Simulation summary

Na2SeS in P63mc, -0.8% biaxial strain in the (10-10) plane
functional: LMBJ
calculated E$_g$ (direct): 2.164 eV

tetragonal MgZrIrCo in P4$_2$/mmc
functional: RPA@r²SCAN
energy relative to the F$\bar{4}$3m ordering: 31.62 meV per atom